First-principles data

tetragonal InGa2AlSb4 [I-4, #82]
functional: SOGGA
volume: 29.8 Å³ per atom

monoclinic LuAlBr6 [C2, #5]
functional: rVV10
mean electron mass: 0.53 electron masses

hexagonal MgSrCu2 [P6_3/mmc, #194], at the lattice parameters of MgLaCu2
functional: optB88-vdW
density of states within about 0.2 eV of the Fermi level: 0.448 states/eV per atom

Zn3S2Te [P3m1]
functional: PBEsol
lowest optical phonon at the zone centre (negative if imaginary): 43.57 cm⁻¹

orthorhombic Pt2B [Pnnm, #58]
functional: r2SCAN
volume: 13.1 Å³ per atom

tetragonal Y2LaInO [P4/mmm, #123]
functional: HSEsol
computed band gap: 0.00 eV

tetragonal TaPtAl [I4mm, #107]
functional: WC
volume: 15.4 Å³ per atom

tetragonal ordered AlP0.25As0.75 [P-4m2, #115], biaxially strained by +3% in the (001) plane
functional: r2SCAN
volume: 22.9 Å³ per atom

Ta2CoAl3 [R-3m], at 10 GPa
functional: EAM (force field)
remark: doubtful: it relaxed to a cell whose proportions differ from the given one's by over 8%
volume: 14.9 Å³ per atom

tetragonal BaAlSiF [P4/nmm, #129]
functional: r2SCAN
lowest optical phonon at the zone centre (negative if imaginary): 81.94 cm⁻¹

tetragonal ordered AlP0.8Sb0.2 [I-4, #82]
functional: BEEF-vdW
remark: doubtful: it includes the strain energy of another functional's geometry
energy of formation: -0.52 eV per atom

cubic Cs2MoBr6 [Fm-3m, #225]
functional: SCAN
density of states within about 0.2 eV of the Fermi level: 0.706 states/eV per atom
spin polarisation near the Fermi level: 100 %
largest spin moment on one atom: 1.812 μB